DD-RSH-CAM with spin-orbit coupling gives AgMgGaTe3 (No. 8) an offset of the lowest direct gap above the band gap calculated with DD-RSH-CAM of 0.00 eV.
DD-RSH-CAM with spin-orbit coupling predicts that AgMg2GaTe4 (No. 121) has an offset of the lowest direct gap above the band gap calculated with DD-RSH-CAM of 0.00 eV.
DD-RSH-CAM with spin-orbit coupling gives Mg4Sb2O9 (No. 165) an offset of the lowest direct gap above the band gap calculated with DD-RSH-CAM of 0.00 eV.
DD-RSH-CAM with spin-orbit coupling predicts that Cd5OS4 (No. 119) has an offset of the lowest direct gap above the band gap calculated with DD-RSH-CAM of 0.00 eV.
DD-RSH-CAM with spin-orbit coupling predicts that ordered In0.5GaAl0.5O3 (No. 2) has an offset of the lowest direct gap above the band gap calculated with DD-RSH-CAM of 0.05 eV.
DD-RSH-CAM with spin-orbit coupling predicts that ordered AgGaSe1.5S0.5 (No. 5) has an offset of the lowest direct gap above the band gap calculated with DD-RSH-CAM of 0.00 eV.
DD-RSH-CAM predicts that carbon dioxide (No. 136) has an offset of the lowest direct gap above the band gap calculated with DD-RSH-CAM of 0.44 eV.
DD-RSH-CAM with spin-orbit coupling predicts that ScWN3 (R3c) has an offset of the lowest direct gap above the band gap calculated with DD-RSH-CAM of 0.03 eV.